DFT results

Cd3SnSe4 in Cmmm, orthorhombic / PET-OMat-S (machine-learned potential) / configurational energy (I4/mmm ordering taken as zero) 1.442 meV atom⁻¹
Au2Cu in Fmmm, I4mm order / rMS-RPBEl (remark: doubtful: it includes the strain energy of another functional's geometry) / configurational energy (I4/mmm ordering taken as zero) 0.132 meV atom⁻¹